Computed values

| Formula | Space group | Functional | Remark | Enthalpy of mixing ΔH_mix from the Pm end members Hf2S2SeTe and Sn2S2SeTe [meV per atom] |
|---|---|---|---|---|
| HfS2SeSnTe | P1 | DFT-LDA | doubtful: it includes the strain energy of another functional's geometry | 25.22 |